- Cd2As3I (space group C2/c), electrons: r2SCAN with spin–orbit coupling absolute Seebeck coefficient S(T = 600 K) at doping level N = 1e+18 cm⁻³ -508 μV K⁻¹, absolute Seebeck coefficient S(T = 600 K) at doping level N = 1e+19 cm⁻³ -314 μV K⁻¹, absolute Seebeck coefficient S(T = 600 K) at doping level N = 1e+20 cm⁻³ -147 μV K⁻¹, absolute Seebeck coefficient S(T = 600 K) at doping level N = 1e+21 cm⁻³ -50 μV K⁻¹
- In2AsP (space group P-4m2): r2SCAN+rVV10 and r2SCAN wavenumber ν̃ of the most intense IR line 302 1/cm, highest infrared intensity among the vibrational modes 566 km/mol, sum of infrared (IR) band intensities 1276 km/mol, wavenumber of the highest-lying longitudinal polar phonon 324 1/cm
- NaLuP<sub>2</sub>S<sub>6</sub> (space group P-1), 300 K: r²SCAN percentage ratio of third-order to harmonic forces under classical thermal sampling 16, percent of heat-carrying phonon scattering due to four-phonon processes 17, wave-like tunneling share of κ<sub>L</sub> in percent 27
- BaSi(AsO<sub>4</sub>)<sub>2</sub> (space group C2/m), mobile electrons: r2SCAN with spin–orbit coupling absolute Seebeck coefficient S(T = 600 K) at doping level N = 1e+18 cm⁻³ -491 μV K⁻¹, absolute Seebeck coefficient S(T = 600 K) at doping level N = 1e+19 cm⁻³ -296 μV K⁻¹, absolute Seebeck coefficient S(T = 600 K) at doping level N = 1e+20 cm⁻³ -123 μV K⁻¹
- orthorhombic FeGaO3 (space group Pna21): r2SCAN+U and HSE06 stiffness coefficient c<sub>11</sub> 318 GPa, stiffness coefficient c<sub>12</sub> 150 GPa, stiffness coefficient c<sub>13</sub> 135 GPa, stiffness coefficient c<sub>22</sub> 288 GPa, stiffness coefficient c<sub>23</sub> 142 GPa, stiffness coefficient c<sub>33</sub> 281 GPa
- Cu<sub>2</sub>ZrSe<sub>2</sub>S (space group C2/m), hole carriers: r2SCAN with spin–orbit coupling (remark: The undoped crystal's own electrons and holes change the coefficient by 10 μV/K or more up to 10¹⁸ per cm³ at 600 K and up to 10¹⁹ at 900 K, and the second set's often at heavier doping and lower temperature too. Those values, of which some even have their sign reversed, hang on the gap, and on giving electrons and holes the same relaxation time. r2SCAN usually makes a gap too narrow. HSE06 gives these bands a gap of 1.15 eV) absolute Seebeck coefficient S(T = 600 K) at doping level N = 1e+18 cm⁻³ 542 μV K⁻¹, absolute Seebeck coefficient S(T = 600 K) at doping level N = 1e+19 cm⁻³ 436 μV K⁻¹, absolute Seebeck coefficient S(T = 600 K) at doping level N = 1e+20 cm⁻³ 254 μV K⁻¹, absolute Seebeck coefficient S(T = 600 K) at doping level N = 1e+21 cm⁻³ 119 μV K⁻¹
- Hg<sub>2</sub>ZnS<sub>3</sub> (space group Cmc2<sub>1</sub>): r²SCAN ε<sub>inf</sub> 7.67, ionic contribution to the dielectric constant 7.90, index of refraction (n) 2.77, birefringence Δn 0.027, below-gap reflectance 0.220, high-frequency polarizability α<sub>∞</sub> 23.3 Å³ per formula unit
- ZnIn<sub>2</sub>Se<sub>4</sub> (space group P-42m), 600 K: r2SCAN+rVV10 percentage ratio of third-order to harmonic forces under classical thermal sampling 28, percent of heat-carrying phonon scattering due to four-phonon processes 20, wave-like tunneling share of κ<sub>L</sub> in percent 4
- Sr3AlAs3 (space group Cmce), As 3d core level, reference: arsenic, in space group 166: r²SCAN BE relative to the VBM 39.37 eV, chemical shift of the core level -2.33 eV, initial-state contribution to the core-level shift -2.81 eV, relaxation contribution to the binding energy shift 0.48 eV
- vacancy-ordered double perovskite Rb<sub>2</sub>TiBr<sub>6</sub>, mobile electrons: HSE06 with spin–orbit coupling absolute Seebeck coefficient S(T = 600 K) at doping level N = 1e+18 cm⁻³ -793 μV K⁻¹, absolute Seebeck coefficient S(T = 600 K) at doping level N = 1e+19 cm⁻³ -595 μV K⁻¹, absolute Seebeck coefficient S(T = 600 K) at doping level N = 1e+20 cm⁻³ -396 μV K⁻¹, absolute Seebeck coefficient S(T = 600 K) at doping level N = 1e+21 cm⁻³ -199 μV K⁻¹
- ZrRhP (space group Pnma), hole carriers: r2SCAN with spin–orbit coupling (remark: The undoped crystal's own electrons and holes change the coefficient by 10 μV/K or more up to 10²¹ per cm³ at 300 K, up to 10²¹ at 600 K and up to 10²¹ at 900 K, and the second set's often at heavier doping and lower temperature too. Those values, of which some even have their sign reversed, hang on the overlap, and on giving electrons and holes the same relaxation time. r2SCAN can close a real gap. HSE06 gives these bands no gap) absolute Seebeck coefficient S(T = 300 K) at doping level N = 1e+18 cm⁻³ 23 μV K⁻¹, absolute Seebeck coefficient S(T = 300 K) at doping level N = 1e+19 cm⁻³ 26 μV K⁻¹, absolute Seebeck coefficient S(T = 300 K) at doping level N = 1e+20 cm⁻³ 48 μV K⁻¹, absolute Seebeck coefficient S(T = 300 K) at doping level N = 1e+21 cm⁻³ 57 μV K⁻¹
- SrCa<sub>2</sub>BiN (space group P4/mmm), 300 K: r2SCAN+rVV10 median free path of the heat carriers 8.4 nm, median group speed of heat-conducting phonon modes 2.3 km/s, median heat-carrier lifetime 6.5 ps
- ScSbO<sub>3</sub> (space group R3m): r²SCAN peak center of the strongest Raman line 429 1/cm, area fraction of the most intense Raman line in per cent 21, scattering efficiency of the strongest Raman line 190 ×10⁻⁹ per cm per sr, Raman efficiency summed over all modes 910 ×10⁻⁹ per cm per sr, average electronic dielectric constant 4.36
- SrGa2Te2Se2 (space group Cccm), at 600 K: r2SCAN+rVV10 wavenumber below which vibrational modes carry 50% of the heat current 36 1/cm, wavenumber below which vibrational modes carry 90% of the heat current 104 1/cm
- ScGaO3 (space group P63cm), at 300 K: r²SCAN a-axis lattice thermal conductivity of a single 100 nm grain 7.6 W m-1 K-1, lattice thermal conductivity along the b axis within a single 100 nm grain 7.6 W m-1 K-1, lattice thermal conductivity along the c axis within a single 100 nm grain 7.4 W m-1 K-1
- BaCaZnAs<sub>2</sub> (space group Cmc2<sub>1</sub>): r2SCAN+rVV10 root-mean-square displacement of Ba along one axis at 0 K 0.041 angstrom, root-mean-square displacement of Ca along one axis at 0 K 0.051 angstrom, root-mean-square displacement of Zn along one axis at 0 K 0.048 angstrom, root-mean-square displacement of As along one axis at 0 K 0.043 angstrom